Simulation summary

RbCaFe₂Br₈ (rubidium calcium iron bromide) [P1̄] by hybrid DFT (HSE06) => calculated bandgap 1.47 eV
Ba2PdAg [Fm-3m] by DFT (r2SCAN) => calculated bandgap 0.00 eV
AuCs₆H₂Br₃ [C2/m] by r²SCAN + spin-orbit coupling => SOC-induced valence-band spin splitting 0.00 meV, valence-band spin-splitting strength αv 0.00 eV Å, conduction-band spin splitting 0.00 meV, spin-splitting coefficient αCB 0.00 eV Å
Ta₂CAs [P6₃/mmc] by DFT (r2SCAN) => interband ε2 averaged over 800–2500 nm 27
AgVO₅As [C2/c] by r²SCAN+U shifted to the HSE06 gap => index of refraction for 589 nm light polarized perpendicular to the bc-plane 2.19, RI at 589 nm (along b) 2.43, n (E ∥ c, λ = 589 nm) 2.78
Rh3SbTe [Pmc21] by DFT (r2SCAN) => σ_abs/V for a small spherical nanoparticle in water at λ = 400–700 nm 15 μm²/μm³, σ_abs/V for a small spherical nanoparticle in water at λ = 700–1350 nm 4.5 μm²/μm³
CaMoO₃ (calcium molybdenum oxide) [P1̄] by r²SCAN+U => mean atoms-in-molecules (AIM) charge on Ca 1.60 e, mean atoms-in-molecules (AIM) charge on Mo 2.32 e, mean atoms-in-molecules (AIM) charge on O -1.31 e
Ba₃B₆O₁₃H₂ [Pc] by DFT (r2SCAN) => dE_g/dP 64.2 meV/GPa, calculated V(dE_g/dV) -5.00 eV, calculated V(∂Eg^dir/∂V) -5.00 eV, incompressibility K 77.8 GPa